DFT results

An In atom (bonded to 5 O; 2.90 Å from the defect) at interstitial H (charge -1; as a hydroxyl; nearest metals Zn at 2.5 Å, In at 2.6 Å, In at 2.9 Å, In at 2.9 Å and In at 3.0 Å) in amorphous In-Zn oxide (In:Zn = 5:1) was studied in HSE06 on r²SCAN geometries (remark: such values missed their lab check, which had only other elements; a learned potential made the glass; it may ionize in a larger cell; metals trap two of the electrons, and in HSE06 such forms are almost never as stable as charge +1), where its quadrupole coupling constant C_Q of ¹¹⁵In equals 134 MHz.

Within r2SCAN, an In atom (bonded to 5 O; 2.98 Å from the defect) at an O vacancy (charge +2; the missing O was bonded to 2 In and 1 Zn; nearest metals In at 2.4 Å, Zn at 2.6 Å, In at 2.8 Å, In at 3.0 Å and In at 3.1 Å) in amorphous In-Zn-O with In:Zn = 2:1 (remark: such values missed their lab check, which had only other elements; a learned potential made the glass) is found to have a quadrupole coupling constant C_Q of ¹¹⁵In of 149 MHz and an electric field gradient asymmetry parameter of 0.63.

An In atom (bonded to 5 O at 2.05 to 2.23 Å) in amorphous In-Ga-O with In:Ga = 2:1 (sample 3, generated by quenching, no defect introduced) was studied in r²SCAN with semicore states (remark: such values missed their lab check, which had only other elements; a learned potential made the glass), where its quadrupole coupling constant C_Q of ¹¹⁵In equals 116 MHz.

Within r²SCAN with semicore states, an In atom (bonded to 6 O at 2.10 to 2.37 Å) in amorphous mixed oxide of indium, gallium and zinc in the atomic proportions 2:1:3 (sample 3, generated by quenching, no defect introduced) (remark: such values missed their lab check, which had only other elements; a learned potential made the glass; the sign means little, as η is near 1) is found to have a quadrupole coupling constant C_Q of ¹¹⁵In of 211 MHz.

An In atom (bonded to 5 O; 3.35 Å from the defect) at interstitial H (charge -1; as H on metal; nearest metals In at 1.9 Å, In at 2.0 Å, In at 2.8 Å, In at 3.3 Å and In at 3.6 Å) in In$_2$O$_3$ in the amorphous phase was studied in r2SCAN (remark: such values missed their lab check, which had only other elements; a learned potential made the glass; usually not the lowest form at this charge), where its quadrupole coupling constant C_Q of ¹¹⁵In equals -254 MHz and its electric field gradient asymmetry parameter equals 0.56.

Within LAK on r²SCAN geometries, an In atom (bonded to 6 O at 2.12 to 2.23 Å) in amorphous In-Zn-O with In:Zn = 1:1 (sample 6, generated by quenching, no defect introduced) (remark: such values missed their lab check, which had only other elements; a learned potential made the glass; the sign means little, as η is near 1) is found to have a quadrupole coupling constant C_Q of ¹¹⁵In of -111 MHz.

Within r2SCAN, an In atom (bonded to 5 O; to 6 O without the defect; 2.29 Å from the defect) at an O vacancy holding one H (charge +1; as H on metal; the missing O was bonded to 1 In, 1 Ga and 1 Zn; nearest metals Ga at 1.7 Å, Zn at 1.8 Å, In at 2.3 Å, Zn at 3.4 Å and In at 3.5 Å) in amorphous mixed oxide of indium, gallium and zinc in the atomic proportions 5:1:3 (remark: such values missed their lab check, which had only other elements; a learned potential made the glass) is found to have a quadrupole coupling constant C_Q of ¹¹⁵In of 265 MHz and an electric field gradient asymmetry parameter of 0.68.

Within LAK on r²SCAN geometries, an In atom (bonded to 4 O and 2 H; to 6 O without the defect; 1.91 Å from the defect) at an O vacancy holding two H (charge 0; as two H on metals; the missing O was bonded to 1 In and 2 Ga; nearest metals Ga at 2.0 Å, In at 2.1 Å, Ga at 2.5 Å, In at 3.0 Å and Ga at 3.4 Å) in amorphous mixed oxide of indium, gallium and zinc in the atomic proportions 2:3:1 (remark: such values missed their lab check, which had only other elements; a learned potential made the glass) is found to have a quadrupole coupling constant C_Q of ¹¹⁵In of 347 MHz.

Within r²SCAN with semicore states, an In atom (bonded to 6 O at 2.10 to 2.27 Å) in amorphous In-Ga-Zn oxide (In:Ga:Zn = 2:1:2) (defect-free, quenched sample 5) (remark: such values missed their lab check, which had only other elements; a learned potential made the glass) is found to have a quadrupole coupling constant C_Q of ¹¹⁵In of 184 MHz.

An In atom (bonded to 5 O; to 6 O without the defect; 3.85 Å from the defect) at an O vacancy (charge +2; the missing O was bonded to 3 In and 1 Ga; nearest metals In at 2.3 Å, Ga at 2.4 Å, In at 2.6 Å, In at 2.8 Å and In at 3.8 Å) in amorphous In-Ga oxide (In:Ga = 1:1) was studied in LAK on r²SCAN geometries (remark: such values missed their lab check, which had only other elements; a learned potential made the glass), where its quadrupole coupling constant C_Q of ¹¹⁵In equals 351 MHz.

An In atom (with a share of the trapped electrons; neighbours O at 2.19, 2.23, 2.25 and 2.26 Å; nearest metal Ga at 2.61 Å; 1.61 Å from the defect) at an O vacancy (charge 0; the missing O was bonded to 1 In and 2 Ga; nearest metals In at 1.6 Å, Ga at 1.7 Å, Ga at 2.2 Å, Zn at 3.4 Å and Zn at 3.5 Å) in amorphous mixed oxide of indium, gallium and zinc in the atomic proportions 2:1:1 was studied in HSE06 on r²SCAN geometries (remark: such values missed their lab check, which had only other elements; a learned potential made the glass), where its quadrupole coupling constant C_Q of ¹¹⁵In equals 256 MHz and its electric field gradient asymmetry parameter equals 0.76.

Within r2SCAN, an In atom (bonded to 6 O; 3.47 Å from the defect) at interstitial H (charge -1; as H on metal; nearest metals In at 1.8 Å, In at 2.2 Å, Zn at 2.8 Å, In at 3.2 Å and Ga at 3.4 Å) in amorphous mixed oxide of indium, gallium and zinc in the atomic proportions 3:2:1 (remark: such values missed their lab check, which had only other elements; a learned potential made the glass; usually not the lowest form at this charge) is found to have a quadrupole coupling constant C_Q of ¹¹⁵In of 251 MHz and an electric field gradient asymmetry parameter of 0.70.

Within LAK on r²SCAN geometries, an In atom (bonded to 5 O; 3.19 Å from the defect) at interstitial H (charge -1; as a hydroxyl; nearest metals Zn at 2.5 Å, Zn at 2.7 Å, In at 2.8 Å, Zn at 2.8 Å and In at 3.1 Å) in amorphous In-Zn-O with In:Zn = 1:2 (remark: such values missed their lab check, which had only other elements; a learned potential made the glass; it may ionize in a larger cell; metals trap two of the electrons, and in HSE06 such forms are almost never as stable as charge +1; includes a lasting rearrangement of the glass) is found to have a quadrupole coupling constant C_Q of ¹¹⁵In of 180 MHz.

Within r2SCAN, an In atom (bonded to 6 O; to 5 O without the defect; 2.83 Å from the defect) at interstitial H (charge -1; as a hydroxyl; nearest metals Ga at 2.5 Å, Ga at 2.6 Å, In at 2.6 Å, Ga at 2.8 Å and In at 2.8 Å) in amorphous In-Ga oxide (In:Ga = 1:2) (remark: such values missed their lab check, which had only other elements; a learned potential made the glass; metals trap two of the electrons, and in HSE06 such forms are almost never as stable as charge +1; includes a lasting rearrangement of the glass) is found to have a quadrupole coupling constant C_Q of ¹¹⁵In of 297 MHz and an electric field gradient asymmetry parameter of 0.81.

Within LAK on r²SCAN geometries, an In atom (bonded to 5 O at 2.08 to 2.29 Å) in amorphous mixed oxide of indium, gallium and zinc in the atomic proportions 3:1:1 (sample 6, generated by quenching, no defect introduced) (remark: such values missed their lab check, which had only other elements; a learned potential made the glass) is found to have a quadrupole coupling constant C_Q of ¹¹⁵In of -198 MHz.

Within r2SCAN, an In atom (bonded to 5 O; 3.98 Å from the defect) at an O vacancy with one H 3.9 Å away (charge -1; as H on metal; the missing O was bonded to 2 Ga and 1 Zn; the metals nearest to the vacant site are Ga at 1.3 Å, Ga at 2.1 Å, In at 2.1 Å, Ga at 3.3 Å and Ga at 3.4 Å) in amorphous mixed oxide of indium, gallium and zinc in the atomic proportions 1:2:1 (remark: such values missed their lab check, which had only other elements; a learned potential made the glass; metals trap two of the electrons, and in HSE06 such forms are almost never as stable as charge +1; the sign means little, as η is near 1) is found to have a quadrupole coupling constant C_Q of ¹¹⁵In of -75 MHz and an electric field gradient asymmetry parameter of 1.

An In atom (bonded to 6 O; 3.68 Å from the defect) at interstitial H (charge -1; as a hydroxyl; nearest metals In at 2.6 Å, In at 2.7 Å, In at 2.7 Å, In at 3.0 Å and In at 3.1 Å) in amorphous mixed oxide of indium, gallium and zinc in the atomic proportions 4:1:1 was studied in LAK on r²SCAN geometries (remark: such values missed their lab check, which had only other elements; a learned potential made the glass; it may ionize in a larger cell; metals trap two of the electrons, and in HSE06 such forms are almost never as stable as charge +1), where its quadrupole coupling constant C_Q of ¹¹⁵In equals -74 MHz.

Within LAK on r²SCAN geometries, an In atom (bonded to 6 O; 2.97 Å from the defect) at interstitial H (charge -1; as H on metal; nearest metals In at 1.8 Å, In at 1.9 Å, In at 3.0 Å, In at 3.1 Å and In at 3.1 Å) in amorphous In-Ga-O with In:Ga = 3:1 (remark: such values missed their lab check, which had only other elements; a learned potential made the glass; usually not the lowest form at this charge) is found to have a quadrupole coupling constant C_Q of ¹¹⁵In of 207 MHz.

Within r2SCAN, an In atom (bonded to 6 O; 3.06 Å from the defect) at interstitial H (charge -1; as a hydroxyl; nearest metals In at 2.7 Å, In at 2.8 Å, In at 2.8 Å, In at 3.0 Å and In at 3.0 Å) in amorphous mixed oxide of indium, gallium and zinc in the atomic proportions 10:1:1 (remark: such values missed their lab check, which had only other elements; a learned potential made the glass; metals trap two of the electrons, and in HSE06 such forms are almost never as stable as charge +1; includes a lasting rearrangement of the glass) is found to have a quadrupole coupling constant C_Q of ¹¹⁵In of 187 MHz and an electric field gradient asymmetry parameter of 0.89.

An In atom (with a share of the trapped electrons; neighbours O at 2.14, 2.18 and 2.23 Å; nearest metal Ga at 2.65 Å; 2.83 Å from the defect) at interstitial H (charge -1; as a hydroxyl; nearest metals Zn at 2.6 Å, Zn at 2.6 Å, Zn at 2.6 Å, Ga at 2.7 Å and Zn at 2.7 Å) in amorphous mixed oxide of indium, gallium and zinc in the atomic proportions 1:3:6 was studied in HSE06 on r²SCAN geometries (remark: such values missed their lab check, which had only other elements; a learned potential made the glass; metals trap two of the electrons, and in HSE06 such forms are almost never as stable as charge +1; includes a lasting rearrangement of the glass), where its quadrupole coupling constant C_Q of ¹¹⁵In equals 315 MHz and its electric field gradient asymmetry parameter equals 0.80.

An In atom (bonded to 6 O; 3.92 Å from the defect) at an O vacancy (charge +2; the missing O was bonded to 2 Ga and 1 Zn; nearest metals Zn at 2.1 Å, Ga at 2.4 Å, Zn at 2.9 Å, Ga at 2.9 Å and In at 3.1 Å) in amorphous InGaZnO4 was studied in r2SCAN (remark: such values missed their lab check, which had only other elements; a learned potential made the glass), where its quadrupole coupling constant C_Q of ¹¹⁵In equals 171 MHz and its electric field gradient asymmetry parameter equals 0.79.